First-principles data

According to r2SCAN+rVV10, a SrRuO3/t-BaTiO3 (P4mm)/SrRuO3 (001) junction with RuO2-terminated electrodes at zero bias (short circuit) (17 cation-containing layers, BaO facing the electrodes, film at -3% equibiaxial strain, cubic SrRuO3 perovskite strained into registry with it, atomically abrupt, monodomain) (remark: not checked against measurements) has an out-of-plane strain in the film's middle (relative to the bulk at the same in-plane lattice) of -1.3 % and a mean out-of-plane polar cation-anion offset in the bulk of 0.24 Å.

At the r2SCAN+rVV10 level, a SrRuO3/t-PbTiO3 (P4mm)/SrRuO3 (001) junction with SrO-terminated electrodes at zero bias (short circuit) (17 cation-containing layers, TiO2 facing the electrodes, film at -1% equibiaxial strain, cubic SrRuO3 perovskite strained into registry with it, atomically abrupt, monodomain) (remark: not checked against measurements) shows an out-of-plane strain in the film's middle (relative to the bulk at the same in-plane lattice) of -5.3 % and a mean out-of-plane polar cation-anion offset in the bulk of 0.47 Å.